Ca3CdO4 in Cmmm / HSE06+D3 / calculated smallest direct gap: 4.75 eV / calculated band gap including spin-orbit coupling: 4.41 eV / theoretical density: 4.71 g cm⁻³ / E_hull (compound itself excluded from the hull): 1 meV per atom
LaTeS in P4/nmm, ISPIN = 1 / r2SCAN+rVV10 / volume: 27.0 Å^3/atom
K3Ni2O4 in Cmcm, neutral O vacancy, O-rich / r2SCAN+U / E_f: 3.30 eV
Ni3PdSn4 in P21/m, (0 0 1) facet / r2SCAN meta-GGA (remark: on (001), O next to Sn, H to Ni and Pd) / activation barrier E_a for H2O(ads) dissociation calculated with the r2SCAN functional: 0.77 eV / H2O dissociation barrier starting from the gas-phase molecule at the r2SCAN level: 0.46 eV / r2SCAN dissociative adsorption energy of H2O (adjacent fragments): -0.55 eV / E_TS for H2O dissociation in r2SCAN: 0.461 eV